r²SCAN run on tetragonal SnGaZn (I4mm) finished: optical absorption per unit volume of a small spherical particle in water between 400 and 700 nm = 2.7 μm²/μm³, optical absorption per unit volume of a small spherical particle in water between 700 and 1350 nm = 0.81 μm²/μm³
r²SCAN run on monoclinic CdNO4H (P21/c) finished: energy separation ΔE to the next valence band = 0.00 eV